First-principles data

1. AgAu<sub>7</sub>Al<sub>2</sub> [I4/mmm]: DFT (r2SCAN) reflectance (450 nm) 66 %, reflectance (550 nm) 83 %, reflectance (633 nm) 87 %, reflectance (650 nm) 88 %